Calculated properties

We ran r2SCAN on an O atom (bonded to 1 In, 1 Ga and 1 Zn; 3.46 Å from the defect) at interstitial H (charge -1; as H on metal; nearest metals In at 1.8 Å, In at 1.9 Å, Zn at 2.6 Å, Ga at 2.8 Å and In at 3.4 Å) in a-InGaZnO4 (low density, 5.24 g/cc) (remark: not checked against measurements; a learned potential made the glass; usually not the lowest form at this charge; includes a lasting rearrangement of the glass; without the cell's charged background, about 0.2 eV higher per unit of positive charge; with the core hole its sign may differ) and found that its initial-state O 1s binding-energy shift (relative to its element's mean in the defect-free film) is -0.36 eV and its initial-state O 1s binding-energy shift (relative to the same atom without the defect) is -0.01 eV.